Calculated properties

cubic Ga3AlP4 (P-43m, cubic), argon in an interstitial position, alloy with ordered site occupancies; HSE; d_min(Ar–Ga), q = +2 2.50 Å; d_min(Ar–Al), q = 0 2.45 Å